DFT-r2SCAN run on GdO4V2 (#62) finished: largest atomic moment = 6.83 μB, magnetisation = 0.00 T, lead of parallel spins over the best other order = -55 meV per magnetic atom